* the gas-phase reaction Se(SMe)2 → Se(SMe) + SMe: PBE0-D3(BJ) Se-S bond distance to the departing ligand in the reactant complex 2.182 Å, Σ(Wiberg-Mayer bond orders) to the leaving ligand 1.00, k_rel (relaxed force constant) of the bond undergoing dissociation 211 N/m, net Bader charge on the leaving group in the reactant -0.10 e, non-ZPE-corrected dissociation energy to fragments in their unrelaxed geometries 224 kJ mol⁻¹